Calculated properties

| formula | space group | method | energy above hull [meV/atom] | cohesive energy [eV/atom] | density [g/cm³] | expt. |
|---|---|---|---|---|---|---|
| CdO | I4/mcm | DFT-r2SCAN | 110 | 3.10 | 6.21 | CdO (Fm-3m): density 8.15 g/cm³ (293 K, crystalline); CdO (rock salt, Fm-3m): cohesive energy 147.5 kcal/mol |